{"formula": "hexagonal intermetallic Pt₂Sn₃", "sg": "P6₃/mmc, no. 194", "case": "Rh_Sn (6-fold site), 5.56% Rh doping", "xc": "HSE06", "mean density of states in a window of roughly ±0.4 eV centred on EF [states/eV per atom]": 0.309}
{"formula": "tetragonal rubidium hexaiodopalladate", "sg": "I4/m, no. 87", "case": "(1 0 1) surface plane, 6.3 Å thick", "xc": "LDA", "remark": "doubtful: it includes the strain energy of another functional's geometry", "surface energy per unit area [J/m2]": 0.15}
{"formula": "monoclinic ScInAlN₃ (scandium indium aluminum nitride)", "sg": "C2/c, no. 15", "xc": "PET-OMat-S (machine-learned potential)", "ΔHf [eV atom⁻¹]": -0.86}
{"formula": "tetragonal ordered Ba₀.₅Ca₀.₅", "sg": "P4/nmm, no. 129", "case": "(1 0 0) surface plane, 11.7 Å thick", "xc": "HSE12s", "work function Φ [eV]": 2.49}
{"formula": "orthorhombic strontium stannate", "sg": "Pnma, no. 62", "xc": "r2SCAN", "ΔHf [eV atom⁻¹]": -2.48}
{"formula": "BiRhBr₆ (bismuth rhodium bromide)", "case": "V_Bi⁰ in a sheet, 32-site supercell", "xc": "r2SCAN", "net μ_spin per cell [μ_B]": 3, "maximum spin magnetic moment on a single atom [μ_B]": 0.338}
{"formula": "monoclinic Pd₃Au₂SnAs₂ (palladium gold tin arsenide)", "sg": "Cm, no. 8", "xc": "PET-MAD-S 1.6 (machine-learned potential)", "remark": "doubtful: it relaxed to a cell whose proportions differ from the given one's by over 8%", "bulk modulus K [GPa]": 85}
{"formula": "triclinic LaAu₃As₂ (lanthanum gold arsenide)", "sg": "P1̄, no. 2", "case": "(0 1 0) surface plane, 14.1 Å thick", "xc": "HSEsol", "mean density of states in a window of roughly ±0.2 eV centred on EF [states/eV per atom]": 0.113}